r²SCAN predicts that Cu2Ni3 (R-3m) has a density of states within about 0.2 eV of the Fermi level of 0.794 states/eV per atom, a spin polarisation near the Fermi level of -61.09 % and a largest spin moment on one atom of 0.783 μB.
v2-sregTM gives C2Nb2V (0 0 1) (C2/m) (thickness t = 16.5 Å) a density of states within about 0.2 eV of the Fermi level of 0.572 states/eV per atom.